Compound  Symmetry  System  Theory  Remark  Result
alpha-germanium  -  Cr at an interstitial site, experimental lattice constant, charge state +1, S = 5/2, approximately Td symmetry  HSE06  -  N↑ − N↓ summed over all Cr atoms 4.23 electrons; N↑ − N↓ summed over all Ge atoms 0.77 electrons
tetragonal strontium titanium oxide  I4/mcm, No. 140  substitutional Cr impurity at the Ti site, q = -1, S = 3/2, approximately C1 symmetry  r2SCAN on HSE06 geometries  some of the distortion may be the host's own; its structure isn't quite that of the measured centre  N↑ − N↓ summed over all Cr atoms 2.66 electrons; N↑ − N↓ summed over all O atoms 0.18 electrons; N↑ − N↓ summed over all Sr atoms 0.01 electrons; N↑ − N↓ summed over all Ti atoms 0.16 electrons